First-principles data

## RaF2 (space group P4/nmm)
r2SCAN results
total magnetic moment per atom: 0.00 μB per atom

## LiLuSe2 (space group R-3m)
r²SCAN+rVV10 results
total magnetic moment per atom: 0.00 μB per atom